Q: What does RPBE//rev-vdW-DF2 give for the reaction Co(iPr-amd)2* + H* → Co(iPr-amd)* + HiPr-amd* on Al/Co-terminated CoAl(110) (HiPr-amd: N,N'-diisopropylacetamidine, iPr-amd: N,N'-diisopropylacetamidinate) (remark: this method puts whole depositions too far uphill; the program warned about an electronic state)?
A: The ΔE of reaction with adsorbates at infinite separation is -0.52 eV.

Q: What does r2SCAN+rVV10 give for (cyclopentadienyl)tris(dimethylamido)hafnium adsorbed on a full inhibitor layer of butylamine (bound by BuNH2 → C4H10N* + ½ H2; 6.1 per nm²) on clean Cu(111) surface (1.48 nm² supercell) (remark: not checked against measurements)?
A: The ΔE_ads for the molecularly adsorbed state (negative = stable) is -0.48 eV.

Q: What does RPBE//rev-vdW-DF2 give for Cl adatom on Rh(111) (remark: the same calculation in rev-vdW-DF2 missed its lab check)?
A: The surface binding energy of the adsorbate, E_b (negative if bound) is -2.95 eV and the energy of formation from HCl(g) and H₂(g) is -0.75 eV.

Task: estimate the TASK result for a-Al₂O₃/a-InGaZn₄O₇ interface with a nearby oxygen vacancy (distance to interface 1 = 3.7 Å, in a-InGaZn₄O₇, nearest neighbors 1 × In, 3 × Zn) (remark: one site in one model; a metastable level in HSE06; the glass itself may hold the carrier; the same calculation in HSE06 missed its lab check).
Answer: +1/0 trap level above the valence band edge of amorphous InGaZn₄O₇ 0.91 eV

Q: What does rev-vdW-DF2 give for one iodine atom incorporated on the aluminum sublattice of IrAl at 2.2 Å below the Al/Ir-terminated (110) face (remark: metastable, as the impurity lies over 1 eV lower away from the site)?
A: The z(I) − z(top atoms of clean surface) is -1.94 Å, the I displacement from the ideal lattice site is 0.30 Å, the d_min(I–Ir) is 2.52 Å, the d_min(I–Al) is 3.06 Å, the partial charge on I from Bader analysis is 0.46 e and the greatest distance moved by a host atom is 0.29 Å.

Q: What does rev-vdW-DF2 give for the surface reaction Rh(CH₂CHCH₂)₃* + H* ⟶ Rh(CH₂CHCH₂)₂* + CH₃CHCH₂* on the Al/Rh-terminated RhAl(110) slab (remark: the saddle is only one stage's, and another may be higher; DFT didn't follow the whole path)?
A: The transition-state Rh–C bond length for the bond being broken is 2.17 Å, the C-H bond length in the transition state (forming bond) is 1.59 Å, the imaginary frequency of the transition state (magnitude, rigid slab) is 595 cm-1, the q_Bader(ads) at the TS is 0.16 e and the zero-point energy correction to the forward activation energy is 0.00 eV.

Q: What does HSE06 on r2SCAN geometries give for an H atom (neighbours Zn at 1.68 Å (which has 4 O), Zn at 1.79 Å (4 O), In at 2.16 Å (5 O); nearest O at 2.40 and 2.45 Å) at interstitial H (charge -1; as H on metal; nearest metals Zn at 1.7 Å, Zn at 1.8 Å, In at 2.2 Å, Zn at 2.5 Å and In at 3.2 Å) in InGaZnO₄ in the amorphous phase (remark: such values missed their lab check, which had only other elements; a learned potential made the glass; usually not the lowest form at this charge)?
A: The NQCC C_Q for ²H is 0.030 MHz and the asymmetry parameter η of the electric field gradient tensor is 0.89.

Task: estimate the HSE06 on r2SCAN geometries result for a Zn atom (neighbours O at 1.90, 1.94, 1.97 and 2.01 Å; nearest metal Ga at 2.67 Å; 2.49 Å from the defect) at interstitial H (charge +1; as a hydroxyl; nearest metals Zn at 2.3 Å, Zn at 2.5 Å, In at 2.7 Å, Ga at 2.9 Å and Ga at 3.0 Å) in non-crystalline In–Ga–Zn oxide with [In]:[Ga]:[Zn] = 2:2:1 (remark: such values missed their lab check; a learned potential made the glass; includes a lasting rearrangement of the glass).
Answer: ⁶⁷Zn quadrupole coupling constant (C_Q) -23.8 MHz and asymmetry parameter η of the electric field gradient tensor 0.38

Q: What does HISS give for a Re-for-Si substitution in beta-trisilicon tetranitride (total magnetic moment 0 μB for q = -1 and 1 μB for q = -2, metastable configuration at q = -1) (remark: one charge is never the lowest (negative U); this method missed its lab check)?
A: The trap level E_t − E_v (-/2-) is 2.97 eV and the trap depth E_c − E_t (-/2-) is 3.66 eV.

Q: What does DD-PBE0 on HSE06 geometries give for an Al-site vacancy in wurtzite aluminium nitride (charge -1, spin 1, about Cs symmetry, nucleus: Al with 4 N at 1.87 to 1.90 Å, 1.87 Å from the atom with the most spin) (remark: the isotropic part lacks core polarization)?
A: The isotropic component of the aluminum-27 hyperfine interaction is -13.6 MHz and the ²⁷Al anisotropic hyperfine constant b (A∥ = a + 2b) is 0.49 MHz.

Task: estimate the harmonic transition-state theory on RPBE//rev-vdW-DF2 result for the surface reaction CH₃C(C)CHC(CH)CH₃(ads) + O(ads) → CH₃C(CH)CHC(C)CH₂(ads) + OH(ads) on Ru(101̄5).
Answer: log10 of the site-normalized forward rate constant in s⁻¹ at unit coverages, 200 °C 0.0, log10 of the site-normalized forward rate constant in s⁻¹ at unit coverages, 300 °C 2.3, log10 of the site-normalized forward rate constant in s⁻¹ at unit coverages, 400 °C 3.8 and base-10 logarithm of the per-site reverse rate constant in s⁻¹ at 300 °C and unit coverages 0.3

Q: What does optB88-vdW//rev-vdW-DF2 give for the reaction Rh(CH₂CHCH₂)(CO)₂* → Rh(CH₂CHCH₂)(CO)* + CO* on Si-terminated MnP-type RhSi(011) (axes b < a < c) (remark: the same calculation in rev-vdW-DF2 missed its lab check)?
A: The barrier height from the adsorbed reactant to the transition state is 0.42 eV and the apparent activation energy relative to the gas-phase reactant is -2.31 eV.

Task: estimate the ωB97M-V/SMD//B3LYP-D4 with no outer waters and a literature proton hydration energy result for the dissociation of protonated C₅H₉NO₄ in water (C₅H₁₀NO₄⁺ ⇌ C₅H₉NO₄ + H⁺) (ligand, in any protonation state: L-glutamate) (remark: this method missed its lab check; the method's mean absolute error on like measurements is 3.0 log units).
Answer: pKa value at 25 °C 0.5 and Δ_rG° at 25 °C 3.1 kJ mol⁻¹

Task: estimate the r2SCAN+rVV10 result for the band of the bend of OH bonded to Si (mixed with the Si-O stretch of OH bonded to Si; the 2nd highest in wavenumber of 3 such; 4 modes per cell) at the reacting site after the step Hf-O-H* + ZrCl4 → Hf-O-ZrCl3* + HCl (earlier: HfCl4 binds at O-H and loses Cl as HCl, then H2O replaces the grafted group's Cl with OH, releasing HCl (three times)) on hydroxylated α-cristobalite SiO₂(101) (single silanols, 4.9 OH/nm²) (cell area 1.6 nm²) (remark: such values missed their lab check in r2SCAN+rVV10; the product may have lower forms).
Answer: harmonic band position averaged over modes with intensities as weights 932 cm-1 and harmonic wavenumber after deuteration (H → D) 716 cm-1

Q: What does DFT (r2SCAN) give for a Sn-for-La substitution in hexagonal lanthanum(III) oxide (charge -1, atom: O with 5 La at 2.41 to 2.85 Å, 3.1 Å from the defect)?
A: The ground-state Bader charge of O is -1.41 e and the change in O Bader charge relative to the perfect crystal is 0.03 e.

Task: estimate the hybrid DFT (HSE06) result for an O vacancy near the interface of amorphous HfO2 on amorphous Al2O3 (4.2 Å into the amorphous Al2O3 from interface 2, at a site bonded to 3 Al) (remark: one site in one model; a nearby site is lower; a lower state of another sort isn't counted; a lower structure may be missing; this method missed its lab check).
Answer: +2/0 trap level above the valence band edge of amorphous HfO₂ 3.66 eV, E_c − E(+2/0), amorphous HfO₂ 1.89 eV, +2/0 trap level above the valence band edge of amorphous Al₂O₃ 3.58 eV and E_c − E(+2/0), amorphous Al₂O₃ 1.86 eV